{"formula": "Au5Ag", "sg": "P4/mmm", "case": "neutral Au vacancy (site 3 of 3), 24-atom cell, Ag-rich", "xc": "HSE06", "remark": "doubtful: it includes the strain energy of another functional's geometry", "energy of formation [eV]": 0.65}
{"formula": "Hf2NiAl3", "sg": "#166", "case": "neutral vacancy on the hafnium sublattice, 24-atom cell, from the pure elements", "xc": "LAK", "remark": "doubtful: it includes the strain energy of another functional's geometry", "energy of formation [eV]": 2.65}
{"formula": "MgPtAl5", "sg": "P4/mmm", "case": "Zn substituting for Al (11-fold site), 1 in 20", "xc": "r2SCAN", "DOS near E_F (about ±0.4 eV) [states/eV per atom]": 0.314}
{"formula": "La3CoAl3Si2", "sg": "#189", "case": "(10-10) face, 12.2 Å film", "xc": "HSE06", "work function Φ [eV]": 2.67}
{"formula": "ordered Hf0.5Ti0.5Pd2Al", "sg": "#187", "case": "substitutional gallium on the aluminum site, 1 in 8", "xc": "PET-OMat-S (machine-learned potential)", "energy of substitution [eV]": 0.34}
{"formula": "MgHfPt2Sb2", "sg": "#122", "case": "(110) face, 4.5 Å film", "xc": "SCAN+rVV10", "remark": "doubtful: it includes the strain energy of another functional's geometry", "surface energy γ [J/m^2]": 1.50}
{"formula": "LaAuGa2Al4", "sg": "#123", "case": "substitutional mercury on the gallium site, 1 in 8", "xc": "HSE06", "DOS near E_F (about ±0.4 eV) [states/eV per atom]": 0.197}
{"formula": "La8AgGa2", "sg": "#12", "case": "(100) face, 18.1 Å film", "xc": "r²SCAN+SOC", "DOS near E_F (about ±0.2 eV) [states/eV per atom]": 1.127}
{"formula": "MgGeO3", "case": "(110) film, about 8 Å thick, with Se for the outermost O", "xc": "HSE06", "IP [eV]": 5.40}
{"formula": "Ba2TaAs3", "case": "(100) film, about 13 Å thick (on the ordered crystal's own axes)", "xc": "HSE06", "calculated E_gap [eV]": 0.00}
{"formula": "Y2SSe2", "sg": "#71", "case": "(010) face, 11.2 Å film", "xc": "LDA", "conduction band minimum below the vacuum level [eV]": 4.53}
{"formula": "Co4Al5Si", "sg": "P-1", "case": "Ga substituting for Co (12-fold site), 1 in 12", "xc": "HSE06", "DOS near E_F (about ±0.4 eV) [states/eV per atom]": 0.340}
{"formula": "Fe2Co3Pd3", "sg": "#2", "xc": "HISS", "DOS near E_F (about ±0.4 eV) [states/eV per atom]": 0.291, "spin polarisation near the Fermi level [%]": -28.61, "largest on-site spin moment [μ_B]": 3.250}
{"formula": "Na3HoCl6", "sg": "#14", "xc": "PBEsol", "net magnetic moment μ [μ_B/atom]": 0.40}
{"formula": "Au2In", "sg": "Cmc21", "case": "Cd substituting for In, 1 in 12", "xc": "LDA", "DOS near E_F (about ±0.4 eV) [states/eV per atom]": 0.298}
{"formula": "Ni3In4", "sg": "#12", "case": "(001) face, 4.9 Å film", "xc": "r2SCAN", "remark": "doubtful: the average over energy may be far from the value at the Fermi level itself, and can even change the other way", "DOS near E_F (about ±0.2 eV) [states/eV per atom]": 0.584}
{"formula": "RbMg4Sb3", "sg": "R-3m", "case": "neutral Mg vacancy (4-fold site), 32-atom cell, from the pure elements", "xc": "HSE06", "remark": "doubtful: it includes the strain energy of another functional's geometry", "energy of formation [eV]": 2.40}
{"formula": "Ti5VRh6", "sg": "Immm", "case": "(001) surface, 6.0 Å film", "xc": "r2SCAN", "calculated E_gap [eV]": 0.00}
{"formula": "NpCo2Si2", "sg": "#139", "case": "substitutional aluminum on the cobalt site, 25% Al", "xc": "PBEsol", "remark": "not the ground state", "cell length a [Å]": 3.822, "unit-cell edge length c [Å]": 10.00, "⟨d⟩ from the doped site to its 4 NNs [Å]": 2.407, "change in average atomic volume [%]": 3.774}
{"formula": "MgLa2Rh4Si3", "sg": "P-4m2", "case": "neutral La interstitial, 30-atom cell", "xc": "mTASK", "DOS near E_F (about ±0.4 eV) [states/eV per atom]": 0.445}
{"formula": "Hf3ZrIn3", "sg": "#176", "case": "(0001) face, 7.5 Å film", "xc": "HSE06", "calculated E_gap [eV]": 0.00}
{"formula": "MgPd2As", "sg": "#62", "case": "neutral vacancy on the magnesium sublattice, 32-atom cell", "xc": "HSE12", "DOS near E_F (about ±0.4 eV) [states/eV per atom]": 0.264}
{"formula": "In3Se2S2", "sg": "#12", "xc": "PET-OMat-S (machine-learned potential)", "E_f [eV/atom]": -0.50}
{"formula": "TlI3", "sg": "#62", "case": "(010) face, 15.5 Å film", "xc": "HSE06", "calculated E_gap [eV]": 2.49}
{"formula": "Zr3Ir2PdAl3", "sg": "#189", "xc": "PBEsol", "remark": "without LO-TO splitting", "highest optical phonon frequency at Γ [cm^-1]": 332}
{"formula": "HfZr2TaSe8", "sg": "#10", "case": "neutral vacancy on the zirconium sublattice (site 2 of 2), 24-atom cell", "xc": "HSE06", "remark": "doubtful: the cell, or its vacuum, may be too small for this result", "DOS near E_F (about ±0.4 eV) [states/eV per atom]": 0.270}
{"formula": "ZnP2", "sg": "Pna21", "case": "(100) surface, 9.2 Å film", "xc": "PBEsol+D3(BJ)", "surface energy γ [J/m^2]": 0.94}
{"formula": "rock-salt RuH", "case": "(110) face, 8.4 Å film", "xc": "PET-MAD-S 1.6 (machine-learned potential)", "surface energy γ [J/m^2]": 2.60}
{"formula": "ScNbSi", "sg": "#139", "case": "(100) face, 7.7 Å film", "xc": "HSE06", "work function Φ [eV]": 3.55}
{"formula": "NbSe2", "sg": "#194", "case": "substitutional tin on the niobium site (site 2 of 2), 1 in 12", "xc": "vdW-DF-C09", "DOS near E_F (about ±0.4 eV) [states/eV per atom]": 0.602}
{"formula": "In2Ga3Al2Sb7", "sg": "#44", "case": "neutral vacancy on the gallium sublattice (site 3 of 3), 28-atom cell", "xc": "r2SCAN", "calculated maximum gap around the Fermi energy [eV]": 0.479, "calculated energy gap between occupied and unoccupied states [eV]": 0.000}
{"formula": "YPdNiIn", "sg": "#216", "xc": "r²SCAN+rVV10", "E_f [eV/atom]": -0.61}